Simulation summary

We ran PET-MAD-S 1.6 (machine-learned potential) on wurtzite CSi (hexagonal wurtzite as starting point) and found that its total-energy difference E − E_R3m is 10.33 meV/atom.